DFT results

wurtzite GaN(0001) thin-film capacitor with its top and bottom Cu(111) electrodes shorted together, single-domain film of 8 cation layers, sharp interfaces, fcc Cu electrodes strained to the film lattice, layer 1 at the interface P points away from / r²SCAN+rVV10 (remark: not checked against measurements) / N(E_F) in cation plane 7: 0.015 per eV per cation / N(E_F) in cation plane 8: 0.076 per eV per cation
clean RuAl(110), surface Ru atom (bonded to 6 Al and 4 Ru, and to 2 C and Co of the adsorbate; 0.3 Å above the adsorbate-free surface's top heavy atom) beside reacted CoCp2 (split into C10H8Co (on Ru) and 2 × H (on Ru)), θ = 1.00 nm⁻² / PBEsol ΔSCF on r²SCAN+rVV10 geometries (remark: its lab check passed, but had no case like this; its calibration, in a metal, may not carry over; other products may be lower) / E_B(Ru 3d5/2) (E_F = 0, calibrated to one experimental line): 279.15 eV
polar orthorhombic (Pca21) ZrO2 with Ge on 6.25% of the cation sites, clamped to the polar phase's (111) plane at -2% biaxial strain, in its own lowest orientation, one quasi-random Zr30Ge2O64 cell / HSE06 on r²SCAN+rVV10 geometries (remark: not checked against measurements) / top of the occupied states relative to that of the polar orthorhombic Pca2_1 film, anion-aligned: 0.00 eV / anion-aligned conduction band edge, with the polar Pca21 film's conduction band edge as zero: 0.01 eV
the gas-phase dissociative ionization e⁻ + SnH2(vinyl) → SnH2 + C2H3⁺ + 2 e⁻ / r²SCAN-D4//ωB97X-D3(BJ) (remark: not checked against measurements) / thermochemical threshold at 0 K: 10.80 eV
formation of the MoHCl3⁺/Cl⁻ ion pair in electron collisions with free MoHCl4 molecules / ωB97M-V//ωB97X-D3(BJ) (remark: not checked against measurements) / thermochemical threshold at 0 K: 7.62 eV
unsupported 5-cation-layer (111) slab cleaved from ferroelectric o-ZrO2 (Pca21), polar c axis, coverage of 3 NH3 per 46 Å² on each face / r²SCAN+rVV10 (remark: not checked against measurements; sensitive to the arrangement of H; the k-mesh can miss a band edge) / ionisation energy of the positively polarised face: 3.13 eV / ionization potential of the negatively polarized surface: 4.44 eV
gas-phase reaction Te(NEt2)2 → Te(NEt2) + NEt2 / ωB97M(2)//PBE0-D3(BJ) (remark: not checked against measurements) / DH_298 (bond dissociation enthalpy): 175.0 kJ mol⁻¹
silanol-terminated SiO2 (α-cristobalite, (101) face) with 4.9 single ≡Si–OH sites per nm², O atom (in C4H9AlO; bonded to C and Al; accepting an H bond from O) of the adsorbed product of the step O-AlMe(OiPr)* + H → O-Al(OiPr)(CH2)* + H2 (earlier: AlMe2(OiPr) monomer binds at O-H and loses Me as CH4), θ = 0.61 nm⁻² / r²SCAN on r²SCAN+rVV10 geometries (remark: the product may have lower forms) / O Bader charge (ground state): -1.37 e / net Bader charge of the core-ionized oxygen atom, core-hole charge included: -0.78 e / extra electrons in the adsorbate's Bader volumes with the core hole relative to the ground state (overestimate of charge transfer): 0.12
dissociation of SiCl3OC(CH3)(CHC(CH3)(O))* into acac* and SiCl3* on Si-terminated IrSi(011) (b < a < c setting), acac: acetylacetonate / harmonic transition-state theory on optB88-vdW//rev-vdW-DF2 (remark: the same calculation in rev-vdW-DF2 missed its lab check on barriers; a lower, chelated state may have been missed) / log10(k_f/s⁻¹) at 200 °C: -5.1 / log10(k_f/s⁻¹) at 300 °C: -1.8 / log10(k_f/s⁻¹) at 400 °C: 0.5
clean Mo(110) surface, reaction PhSH → SPh* + H* (by S-H scission; PhSH = benzenethiol), 1.12 nm² periodic slab, gas held at 10 Pa / transition-state theory on rev-vdW-DF2//r²SCAN+rVV10 (remark: this method missed its lab check on sticking probabilities; an upper limit; no saddle was found) / lg(r_net / s⁻¹) per site, competing pathways excluded, T = 150 °C: 4.4 / lg(r_net / s⁻¹) per site, competing pathways excluded, T = 250 °C: 4.3 / lg(r_net / s⁻¹) per site, competing pathways excluded, T = 350 °C: 4.3 / lg(r_net / s⁻¹) per site, competing pathways excluded, T = 450 °C: 4.3
the reaction CH3CH2CHC* → CH3CHCHC* + H* on Al/Sc-terminated Al3Sc(111) / r²SCAN+rVV10//rev-vdW-DF2 (remark: not checked against measurements) / reaction energy E_rxn, non-interacting separate adsorbates: 0.24 eV
extra Al atom in amorphous phosphosilicate with eight Si per P, averaged over cells with only the lowest-energy site of each counted / PBEsol on r²SCAN geometries (remark: not checked against measurements; the glass is a bond-switching model; charge or spin leaves the guest in some cells) / (+/0) donor level above the valence band: 3.08 eV
amorphous InGaZnO4 quenched at 270 K/ps, Zn atom (bonded to 3 O; to 4 O without the defect; 2.33 Å from the defect) at an O vacancy (charge +2; the missing O was bonded to 1 In, 1 Ga and 2 Zn; nearest metals Zn at 1.6 Å, In at 2.3 Å, Zn at 2.3 Å, Ga at 2.7 Å and In at 3.4 Å) / r2SCAN (remark: not checked against measurements; a learned potential made the glass; without the cell's charged background, about 0.2 eV higher per unit of positive charge; with the core hole its sign may differ) / Zn 1s binding energy shift in the initial-state approximation, relative to the Zn mean in the pristine film: 0.84 eV / defect-induced initial-state shift in the Zn 1s binding energy of the same atom: 0.51 eV
monoclinic (P21/c) HfO2 with uncompensated vacancies on 3.12% of the O sites, stress-free, Hf32O62 cell / HSE06 (remark: not checked against measurements) / mean static dielectric constant at fixed strain: 17.1 / mean optical dielectric constant: 4.62 / lowest principal static dielectric constant at constant strain: 14.4 / intermediate principal component of the static permittivity tensor (clamped): 17.6 / greatest principal value of the static relative permittivity tensor at zero strain change: 19.4
monoclinic Ga2O3, magnesium incorporated on the gallium sublattice, charge +1, spin 1, on the Ga site with 6 O at a mean 2.00 Å, about C1 symmetry, nucleus: Mg with 6 O at 1.99 to 2.15 Å, part of the defect, 2.15 Å from the atom with the most spin / DD-PBE0 on HSE06 geometries (remark: the isotropic part lacks core polarization) / ²⁵Mg isotropic hyperfine coupling constant: 1.59 MHz / dipolar hyperfine constant b(²⁵Mg) with A∥ = a + 2b: 0.12 MHz
IrAl (CsCl prototype), Σ5 (310)[001] symmetric tilt GB, Mn on Ir site, solute at the Ir site with the most free volume, 1 atom per 0.85 nm² / r2SCAN (remark: not checked against measurements) / ΔE_seg from a substitutional site in bulk IrAl (negative = attractive): -0.11 eV
gaseous IrCl(NH2), name: amidochloroiridium / B2GP-PLYP-D3(BJ)//ωB97X-D3(BJ) (remark: a ground state's spin is unsure; spin-contaminated) / quartet-state electronic energy with respect to the doublet state: 0.02 eV
65° (-1 1 -8)/(7 1 2) asymmetric grain boundary in C11b MoSi2 / RPBE (remark: not checked against measurements) / γ_GB: 2.04 J/m^2
gaseous Nb(NMe2), name: (dimethylamido)niobium / PBE0-D3(BJ)//ωB97X-D3(BJ) (remark: not checked against measurements) / vertical ionisation energy (VIE): 6.28 eV / adiabatic IP: 6.07 eV / vertical electron affinity: 0.33 eV / adiabatic electron affinity EA_ad: 0.37 eV / VDE (anion): 0.37 eV
amorphous InGaZnO_x (In/Ga/Zn molar ratio 4/1/1), 12 Zn atoms, quenched, defect-free, sample ID 3 / HSE06 on r²SCAN geometries (remark: such values missed their lab check; a learned potential made the glass) / all-site mean magnitude of C_Q (eQV_zz/h) for ⁶⁷Zn: 22.0 MHz / average magnitude of C_Q(⁶⁷Zn) for the 9 Zn atoms bonded to 4 O: 21.0 MHz / average magnitude of C_Q(⁶⁷Zn) for the 3 Zn atoms bonded to 5 O: 25.0 MHz
tetragonal (P42/nmc) Hf0.5Zr0.5O2 with B on 12.5% of the cation sites and compensating vacancies on 3.12% of the O sites, stress-free, one quasi-random Hf14Zr14B4O62 cell / HSE06 on r²SCAN+rVV10 geometries (remark: not checked against measurements; the tetragonal cell is distorted, and is tetragonal only on average) / theoretical band gap E_g (counting any defect levels): 4.68 eV
clean TiN(100), reaction Ru(C6H6)(chd) → Ru(chd)* + C6H6* (Ru(C6H6)(chd) = (benzene)(1,3-cyclohexadiene)ruthenium) at a full inhibitor layer of acetylacetone (enol) (bound by Hacac → C5H7O2* + ½ H2; 3.4 per nm²), less one molecule per cell,, 1.78 nm² surface unit cell / optB88-vdW//r²SCAN+rVV10 (remark: not checked against measurements; from a constrained structure, not a true saddle) / energy of the transition state with respect to the separated reactants: 0.76 eV / change in transition-state energy due to the inhibitor (inhibited − uninhibited, most favorable site on each): 1.74 eV
decomposition of surface-bound cyclo[C(CH(CH3)2)CH2CH2CH(CH3)CH2CH2] to adsorbed cyclo[C(CH(CH3)2)CH2CH2CH(CH3)CH2CH] and adsorbed H over Ru(0001) / r²SCAN+rVV10//rev-vdW-DF2 (remark: not checked against measurements) / reaction energy E_rxn, non-interacting separate adsorbates: -0.84 eV
GaN in the P63mc structure containing 9.2×10²⁰ selenium impurities per cubic centimeter on 2.08% of the nitrogen lattice positions, neutral dopants in a periodic supercell, undoped r2SCAN lattice parameters, without SOC / r2SCAN (remark: the same calculation in HSE06 missed its lab check) / E_F − E_V: 3.478 eV / increase in the optical gap ΔE_g,opt: 1.309 eV / m*_e,opt: 0.425 mₑ / unscreened free-carrier plasma energy: 1.72 eV
the gas-phase dissociative electron attachment e⁻ + PH2(iPr) → PH(iPr) + H⁻ / r²SCAN-D4//ωB97X-D3(BJ) (remark: not checked against measurements) / thermochemical threshold at 0 K: 2.62 eV
an isolated pair of neutral Mn and Nb atoms, lowest electronic state found, spin-unrestricted / scalar-relativistic r²SCAN / ⟨S²⟩ at 0.25 Å: 0.00 / ⟨S²⟩ at 0.3 Å: 2.02 / ⟨S²⟩ at 0.35 Å: 2.02 / ⟨S²⟩ at 0.4 Å: 2.01 / ⟨S²⟩ at 0.45 Å: 2.06 / ⟨S²⟩ at 0.5 Å: 2.18
GaN (space group P63mc), deformation-type intrinsic stacking fault (I2) on (0001), ε_xx = ε_yy = −2%, with x and y in the plane / PBEsol on r²SCAN geometries / potential energy offset for electrons across the fault, cation-face side minus anion-face side: -0.122 eV
V_O at the 180° domain wall parallel to (100) in the polar orthorhombic Pca2₁ phase of HfO2, tetragonal motif maintained across the boundary, polar layers not offset, defect with charge 0 at (0.25, 0.75, 0.25) in the paraelectric parent cell, O site in 3-fold coordination, 51 Å² of boundary per defect, boundary motion via O ions shifting inside their own cation tetrahedra / HSE06 on r²SCAN+rVV10 geometries (remark: not checked against measurements; depends on the cell's width) / barrier to domain-wall motion in the defect-free reference, same wall area: 0.337 eV
gas-phase dissociative ionization e⁻ + Zn(nBu) → Zn + nBu⁺ (rearranged) + 2 e⁻ / PBE0-D3(BJ)//ωB97X-D3(BJ) (remark: not checked against measurements) / thermochemical threshold at 0 K: 7.53 eV
scission of SiHCH3* into SiCH3* and H* on the (100) face of the δ phase of Ni2Si terminated by Ni (axes b < a < c) / harmonic transition-state theory on RPBE//rev-vdW-DF2 / log10(k_f/s⁻¹) at 200 °C: 11.0 / log10(k_f/s⁻¹) at 300 °C: 11.5 / log10(k_f/s⁻¹) at 400 °C: 11.8 / log10 of the backward rate constant in site⁻¹ s⁻¹ at 300 °C and unit coverages: 10.9
amorphous Si3N4 with surface densities of 4.3 NH2 and 4.3 NH per nm², reaction [C2H3O2]* + Hf(OtBu)4 → OtBu* + [C2H3O2]Hf(OtBu)3 (Hf(OtBu)4 = tetrakis(tert-butoxo)hafnium) at a full inhibitor layer of acetic acid (bound by AcOH + NH2* → C2H3O2* + NH3; 4.3 per nm²), 1.16 nm² periodic slab, gas held at 10 Pa / transition-state theory on optB88-vdW//r²SCAN+rVV10 (remark: not checked against measurements; a higher saddle may lie on the way; crowded by its periodic images; from a constrained structure, not a true saddle; its edge-sharing tetrahedra may be unusually reactive; one patch of a glass that a learned potential made; the slab has a lower form; with estimated vibrations) / lg(r_net / s⁻¹) per site, competing pathways excluded, T = 150 °C: -24.5 / lg(r_net / s⁻¹) per site, competing pathways excluded, T = 250 °C: -21.1 / lg(r_net / s⁻¹) per site, competing pathways excluded, T = 350 °C: -18.9
SiO(OH)⁺ + H + 2e⁻ channel in electron ionization of gaseous Si(O)H(OH) / B2GP-PLYP-D3(BJ)//ωB97X-D3(BJ) (remark: not checked against measurements) / thermochemical threshold at 0 K: 12.76 eV